Formula; System; Theory; Remark; Result
HF-induced splitting of Si(OH)3-Ge(GeH3)3 (SiGe model cluster) at its Si–Ge bond under aqueous conditions; 3 additional explicit water molecules, 1 M etchant, associative mechanism; PBE0-D3(BJ)/SMD//B3LYP-D4; "this method missed its lab check; the change with temperature is unreliable; ωB97M-V's barriers for Ge and SiGe are far above those from measured etch rates"; log10(k_Eyring/s⁻¹) per bond at 80 °C with 1 mol/L etchant 3.7
Cu substituting for Si at the coincidence interface of tetragonal MoSi2(110) with bcc Ta(110); one solute atom per 1.06 nm², matched at 3:7 surface cells, rotated by 24.7°, Ta strained by 1.4% and -3.1%; RPBE; "the same calculation in r2SCAN missed its lab check; an idealized interface, with no sites tried inside the Ta; the conductor would break within itself first"; Rice-Wang change in work of separation per solute atom, solute on the Ta fracture surface (negative if embrittling) -0.25 eV
amorphous Hf2Si2O5N2; reaction Hf-O + NH3 → Hf-NH2 + H-O of one molecule with one Hf-O bond, at one 2.02 Å bond picked for a low transition state, with the attacked Hf bonded to 6 O, and the leaving O to 2 Hf at an angle of 104° to the bond; r2SCAN on r2SCAN+rVV10 geometries; "barely checked against measurements; a learned potential made the glass; other bonds change too; probably about 0.2 eV too low, to judge by coupled cluster on molecules; the search is unsure in glasses with a metal; includes the molecule's move from another atom, where it may react more easily"; transition-state energy above the molecule's lowest state beside the bond 0.34 eV
hydroxylated wurtzite ZnO(0001) with a bridging OH density of 5.6 × 10¹⁴ cm⁻²; "F atom (bonded to C; one of 6 alike) of intact adsorbed hexafluoroacetylacetone (enol), adsorption density 0.92 nm⁻²"; r2SCAN+rVV10; "the slab has an unscreened polarization field; a bond of the surface opens"; "length of the F–C bond 1.35 Å; z coordinate relative to the highest non-hydrogen atom of the slab without adsorbate 1.7 Å"